Computed values

r2SCAN gives C11b WSi2 with Ru substituted on Si sites at the (112)[1-10] symmetric tilt grain boundary (solute swapped for a Si atom 2.8 Å from the plane of the boundary, one per 0.82 nm² of boundary area) (remark: not checked against measurements) a segregation energy from substitutional solution in the WSi2 bulk (negative when the solute is bound) of -1.07 eV.